Simulation summary

According to MACE-MPA-0 (machine-learned potential), CsIO₆Pd (space group P312, trigonal) has a bulk modulus K of 34 GPa.
According to PBEsol, Ba6AgN (space group R-3) has a cell parameter a of 7.466 Å and a c of 21.55 Å.
According to r²SCAN+D3(BJ), a sheet of InAlSe3 (space group R3m) (1 layer) (remark: doubtful) has an ionization energy of 6.52 eV.
At the LDA level, BiGa₂Sn₂(101) (space group I4/mmm, tetragonal) (3.8 Å thick) shows a WF of 4.45 eV.